Computed values

| compound | system | functional | remark | density of states at the Fermi level in cation plane 1 [per eV per cation] | density of states at the Fermi level in cation plane 2 [per eV per cation] | density of states at the Fermi level in cation plane 3 [per eV per cation] | density of states at the Fermi level in cation plane 4 [per eV per cation] | density of states at the Fermi level in cation plane 5 [per eV per cation] | density of states at the Fermi level in cation plane 6 [per eV per cation] |
|---|---|---|---|---|---|---|---|---|---|
| SrMoO₃(001)/wz-AlN(0001)/SrMoO₃(001) heterostructure in short circuit with MoO₂ electrode termination at both interfaces | 8 cation planes thick, cubic perovskite SrMoO3 strained to fit the film, single domain, planes counted from the interface that the polarization points away from | r²SCAN+rVV10 | not checked against measurements; an electrode reconstructed; an interface reacted | 0.0090 | 0.00060 | 6e-05 | 9.5e-06 | 1.7e-05 | 0.00015 |